Calculated properties

CaZnGa2Al in I-4m2, +3% biaxial strain in the (001) plane / HISS / density of states within about 0.2 eV of the Fermi level 0.189 states/eV per atom / mean in-plane stress, positive in tension 3.972 GPa
Ga4CO4 in I-4 / PBEsol / static dielectric constant 8.3
Ga2InNAs2 in Imm2, No. 44 / r2SCAN / volume 20.0 Å³ per atom
magnesium cyanamide in R-3m, No. 166, -1% uniaxial strain along [0001] / GLLB-SC / calculated band gap 6.45 eV
CuCsS in Cmcm, No. 63, +2.4% uniaxial strain along [010] / PBEsol / static dielectric constant 8.2
InCs2Cl5 in I4mm, No. 107 / r2SCAN / static dielectric constant 5.8
GeSiC2 in P-4m2, No. 115, at 2 GPa / PBEsol (remark: without LO-TO splitting) / highest zone-center phonon frequency 787 cm⁻¹
CuPtMg4 in I422, No. 97 / BLYP (remark: without LO-TO splitting) / highest zone-center phonon frequency 277 cm⁻¹